Calculated properties

We ran r²SCAN+rVV10 on the reaction HfI4 → HfI3* + I* at a full inhibitor layer of aniline (bound by aniline → C6H6N* + ½ H2; 2.0 per nm²), less one molecule per cell, on clean W(110) surface (1.48 nm² supercell) (remark: not checked against measurements) and found that its reaction energy (from the separated reactants to the adsorbed products) is -4.82 eV. When the reaction Hf(NEtMe)4 → C12H31HfN4* + H* (by C-H scission; Hf(NEtMe)4 = tetrakis(ethylmethylamido)hafnium) at a full inhibitor layer of 3-hexyne (bound by hexyne → C6H9* + ½ H2; 3.2 per nm²), less one molecule per cell, on clean Ru(0001) surface (1.57 nm² supercell) is calculated with r²SCAN+rVV10 (remark: not checked against measurements; a product has no bond to the surface, and might desorb), the reaction energy (from the separated reactants to the adsorbed products) is -0.25 eV. When the elementary step TaI$_2$(ads) + H(ads) → TaI(ads) + HI(ads) on the Si-terminated (10$\bar{1}$2) surface of TaSi$_2$ is calculated with r²SCAN+rVV10//rev-vdW-DF2 (remark: this method puts whole depositions too far uphill; the surface itself rearranges), the reaction energy (each species adsorbed separately) is 1.70 eV. We ran ωB97M-V//r²SCAN+rVV10 on the reaction O-H* + SiMe2(nOct)(NMe2) → O-SiMe2(nOct)* + HNMe2 (SiMe2(nOct)(NMe2) = (dimethylamino)dimethyl(octyl)silane) on amorphous SiO2 with 4.1 OH per nm² (2.90 nm² cell) (remark: not checked against measurements; one patch of a glass that a learned potential made; the gaseous product is hardly bound there; the slab has a lower form) and found that its reaction energy (from the separated reactants to the adsorbed products) is -0.77 eV. We ran RPBE//rev-vdW-DF2 on NiO(acac)* → NiO* + acac* on Ni(111) (acac: acetylacetonate) (remark: this method puts whole depositions too far uphill) and found that its reaction energy (each species adsorbed separately) is 0.80 eV. We ran RPBE//rev-vdW-DF2 on the elementary step CHC(O)CHC(C)O* + O* → CC(O)CHC(C)O* + OH* on Mo(111) (remark: not checked against measurements) and found that its reaction energy (each species adsorbed separately) is 0.68 eV. We ran RPBE//r²SCAN+rVV10 on the reaction PhNMe2 → C8H10N* + H* (by C-H scission, on the surface's metal atoms; PhNMe2 = N,N-dimethylaniline) on TiN(100) (clean surface) (1.16 nm² supercell) (remark: not checked against measurements) and found that its reaction energy (from the separated reactants to the adsorbed products, with the surface annealed) is 1.39 eV. When the etch step *Ti + *OH + HCl(g) → *Ti-Cl + H2O(g) (HCl turning OH into H2O; once the site has reacted with 1 HCl) on bare r-TiO$_2$(110) (r = rutile) (1.15 nm² surface cell) is calculated with ωB97M-V//r²SCAN+rVV10 (remark: not checked against measurements; sensitive to the slab's thickness), the reaction energy (from the separated reactants to the separated products) is 0.89 eV, the reaction energy (from the separated reactants to the separated products, at the best site found) is 0.26 eV and the reaction energy (from the separated reactants to the adsorbed products, before desorption) is -1.06 eV. When the decomposition of adsorbed MoCl$_5$ to adsorbed MoCl$_4$ and adsorbed Cl on the silicon-terminated (10$\bar{1}$1) face of hexagonal MoSi$_2$ is calculated with rev-vdW-DF2 (remark: this method puts whole depositions too far uphill; the surface itself rearranges), the reaction energy (each species adsorbed separately) is -0.60 eV. We ran optB88-vdW//r²SCAN+rVV10 on the reaction O-H* + MoO2Cl2 → O-MoO2Cl* + HCl at a full inhibitor layer of CF3C2H4SH (bound by CF3C2H4SH + OH* → C3H4SF3* + H2O; 2.7 per nm²) on a-Al$_2$O$_3$ with an OH site density of 7.2 sites/nm² (1.11 nm² supercell) (remark: not checked against measurements; one patch of a glass that a learned potential made; the slab has a lower form) and found that its reaction energy (from the separated reactants to the adsorbed products) is -0.19 eV. We ran rev-vdW-DF2//r²SCAN+rVV10 on the etch step (*Si)2(*SiCl)Si• + HCl(g) → (*Si)2(*SiCl)SiCl + H(g) (the dangling bond taking Cl from HCl) on dimerized Si(100)-(2×1) with one terminal Si-Cl bond per dimer atom (1.18 nm² surface cell) (remark: not checked against measurements) and found that its reaction energy (from the separated reactants to the separated products) is 0.47 eV. When the reaction CH3CHCH* → CH3CHC* + H* on Al-terminated θ-CuAl2(001) is calculated with RPBE//rev-vdW-DF2 (remark: not checked against measurements), the reaction energy (each species adsorbed separately) is 0.71 eV. We ran RPBE//rev-vdW-DF2 on the bond-breaking step that turns adsorbed AlI$_2$ into adsorbed AlI plus iodine adatom on Al/Ir-terminated IrAl(110) (remark: this method puts whole depositions too far uphill) and found that its reaction energy (each species adsorbed separately) is -0.49 eV. We ran HSE06-D3(BJ)//r²SCAN+rVV10 on the reaction Ge2H6(g) → GeH3* + GeH3* (dissociative adsorption; GeH3 goes to the Ge atom and GeH3 to the Si atom) at two neighbouring rebonded atoms at a step's foot (bare Si and bare Ge) on stepped silicon (001)-(2×1) surface, rebonded SB edge structure, all other surface sites capped by H (4.73 nm² surface cell) (remark: not checked against measurements; other bonds change too; the product isn't quite the equation's) and found that its reaction energy (from the separated reactants to the product) is -1.43 eV. We ran RPBE//rev-vdW-DF2 on C$_2$H$_2$* → CHC* + H* on Rh(111) precovered with 4.0 CH$_3$C/nm² (surface cell area 1.01 nm²) (remark: not checked against measurements) and found that its reaction energy (each species adsorbed separately) is 0.36 eV. We ran r²SCAN+rVV10 on the reaction Ru(C6H6)(chd) → Ru(C6H6)* + chd (Ru(C6H6)(chd) = (benzene)(1,3-cyclohexadiene)ruthenium) on a-HfO$_2$ with an OH site density of 6.7 sites/nm² (1.19 nm² supercell) (remark: not checked against measurements; one patch of a glass that a learned potential made) and found that its reaction energy (from the separated reactants to the adsorbed products) is 1.02 eV, its reaction energy (from the separated reactants to the separated products) is 1.81 eV and its desorption energy of the gaseous product is 0.78 eV. When breakdown of CNH$_2$ already adsorbed on Al/Rh-terminated RhAl(110) into NH$_2$* and adsorbed C is calculated with rev-vdW-DF2 (remark: not checked against measurements), the reaction energy (each species adsorbed separately) is 0.88 eV. When the reaction MoO2Br* → MoO2* + Br* on Mo/N-terminated β-Mo2N(001) is calculated with r²SCAN+rVV10//rev-vdW-DF2 (remark: this method puts whole depositions too far uphill), the reaction energy (each species adsorbed separately) is -0.60 eV. When CNH$_2$* ⟶ CNH* + H* at the Ni-terminated (100) facet of δ-phase Ni$_2$Si (lattice constants b < a < c) is calculated with RPBE//rev-vdW-DF2 (remark: not checked against measurements), the reaction energy (each species adsorbed separately) is -0.29 eV. When the ligand transfer F* + Sn(acac)2 → acac* + SnF(acac), which hands acac to a top Si atom (originally bonded to 3 N and 1 F) on β-Si$_3$N$_4$(0001) at a coverage of 6.0 F nm⁻² plus 6.0 NH nm⁻² (1.50 nm² surface cell) is calculated with RPBE//r²SCAN+rVV10 (remark: not checked against measurements; the product has a lower form), the reaction energy (from the separated reactants to the separated products) is 1.12 eV and the desorption energy of the gaseous product is -0.51 eV. When the reaction cyclo[C(CCH3)CCHCHCH]* → cyclo[CCCHCHCH]* + CH3C* on Si-terminated CoSi2(111) is calculated with r²SCAN+rVV10//rev-vdW-DF2 (remark: not checked against measurements), the reaction energy (each species adsorbed separately) is 0.75 eV. We ran optB88-vdW//rev-vdW-DF2 on the elementary step CH$_3$NCHO* + O* → CH$_3$NCO* + OH* on Cu(111) (remark: not checked against measurements) and found that its reaction energy (each species adsorbed separately) is 0.36 eV. We ran rev-vdW-DF2 on the reaction Al(CH3)2Cl* + Ti(CH3)Cl3* → Al(CH3)2Cl2* + Ti(CH3)Cl2* on Al-terminated γ-TiAl(110) (remark: this method puts whole depositions too far uphill) and found that its reaction energy (each species adsorbed separately) is 0.50 eV. When the elementary step Ir(CH$_2$CHCH$_2$)$_2$* + O* → Ir(CH$_2$CHCH$_2$)* + CH$_2$CH(CH$_2$)O* on Ir(211) is calculated with optB88-vdW//rev-vdW-DF2 (remark: this method puts whole depositions too far uphill), the reaction energy (each species adsorbed separately) is 0.74 eV.